First-principles data

## ZrPtNiCd [F-43m, No. 216]
r²SCAN results
electronic DOS in a window of about ±0.4 eV centered on the Fermi energy: 0.614 states/eV per atom

## Ta3Ti3Ge2 [R32, No. 155], 1 + 1 superlattice
SCAN+rVV10 results
electronic DOS in a window of about ±0.4 eV centered on the Fermi energy: 1.155 states/eV per atom

## Ti3Au [P4/mmm]
DFT-LDA results
electronic DOS in a window of about ±0.4 eV centered on the Fermi energy: 1.026 states/eV per atom

## TiV3 [P4/nmm, No. 129]
GGA-PBEsol results
electronic DOS in a window of about ±0.4 eV centered on the Fermi energy: 1.648 states/eV per atom

## Nb5RuGe2 [P-4m2, No. 115]
rev-vdW-DF2 results
electronic DOS in a window of about ±0.4 eV centered on the Fermi energy: 0.541 states/eV per atom

## A15 Cr3Pt
GGA-PBEsol results
electronic DOS in a window of about ±0.4 eV centered on the Fermi energy: 1.368 states/eV per atom

## ordered Sr1.5Ca1.5Zn [Pmma, No. 51], 2 + 2 superlattice
r²SCAN results
electronic DOS in a window of about ±0.4 eV centered on the Fermi energy: 0.937 states/eV per atom

## TaTi [P-6m2, No. 187], 3 + 3 superlattice
vdW-DF3-opt1 results
electronic DOS in a window of about ±0.4 eV centered on the Fermi energy: 1.368 states/eV per atom

## Nb2Cr3Co [R-3m, No. 166]
SOGGA results
electronic DOS in a window of about ±0.4 eV centered on the Fermi energy: 1.354 states/eV per atom

## Ag4Pb2Se3S3 [Cm, No. 8], 1 + 1 superlattice
EV93 results
electronic DOS in a window of about ±0.4 eV centered on the Fermi energy: 0.418 states/eV per atom

## Cr3Co [Pm-3n, No. 223]
GGA-PBEsol results
electronic DOS in a window of about ±0.4 eV centered on the Fermi energy: 1.368 states/eV per atom
spin polarisation of the electronic states near the Fermi level: -1.60 %
max. atomic spin moment ms: 0.672 μ_B

## A15 Nb3Al [Pm-3n, No. 223]
MS2 results
electronic DOS in a window of about ±0.4 eV centered on the Fermi energy: 1.263 states/eV per atom

## MoAsP [Pmc21], 1 + 1 superlattice
OFR2 results
electronic DOS in a window of about ±0.4 eV centered on the Fermi energy: 0.224 states/eV per atom

## MoAs [I41md, No. 109]
WC results
electronic DOS in a window of about ±0.4 eV centered on the Fermi energy: 0.677 states/eV per atom

## Ru3Co2Cu [P3m1, No. 156]
HSE results
electronic DOS in a window of about ±0.4 eV centered on the Fermi energy: 0.449 states/eV per atom
spin polarisation of the electronic states near the Fermi level: -2.65 %
max. atomic spin moment ms: 2.198 μ_B

## Cr2TiTe2Se2 [Cm], 1 + 1 superlattice
GGA-PBEsol results
electronic DOS in a window of about ±0.4 eV centered on the Fermi energy: 0.600 states/eV per atom
spin polarisation of the electronic states near the Fermi level: 30.32 %
max. atomic spin moment ms: 3.156 μ_B

## AgAuIn4 [P-6m2, No. 187], 3 + 3 superlattice
r2SCAN+SOC results
remark: doubtful: the k-mesh, or the interpolation on it, may be too coarse
electronic DOS in a window of about ±0.4 eV centered on the Fermi energy: 0.308 states/eV per atom

## ScInAl2Sb4 [P3m1], 1 + 1 superlattice
GGA-PBEsol results
electronic DOS in a window of about ±0.4 eV centered on the Fermi energy: 0.377 states/eV per atom

## Ti3Ag [Pm-3n, No. 223]
BEEF-vdW results
electronic DOS in a window of about ±0.4 eV centered on the Fermi energy: 1.381 states/eV per atom

## Sc2SbS [R-3m, No. 166]
GGA-PBEsol results
electronic DOS in a window of about ±0.4 eV centered on the Fermi energy: 0.462 states/eV per atom

## TiCoSi [Pnma, No. 62]
rSCAN results
electronic DOS in a window of about ±0.4 eV centered on the Fermi energy: 0.720 states/eV per atom

## Ti2Nb2C3 [C2/m, No. 12]
MVS results
electronic DOS in a window of about ±0.4 eV centered on the Fermi energy: 0.382 states/eV per atom

## Li2WS3 [R-3c, No. 167]
DFT-LDA results
electronic DOS in a window of about ±0.4 eV centered on the Fermi energy: 0.529 states/eV per atom

## Sr2CdNBi [P4/mmm]
AM05 results
electronic DOS in a window of about ±0.4 eV centered on the Fermi energy: 0.228 states/eV per atom